With harmonic transition-state theory on rev-vdW-DF2, we obtain for the reaction Mo(CH2CHCH2)Cp(CO)2* → Mo(CH2CHCH2)(CO)2* + (Cp)* on Mo(321) (remark: this method missed its lab check on barriers) a log10 of the backward rate constant in site⁻¹ s⁻¹ at 300 °C and unit coverages of -4.0.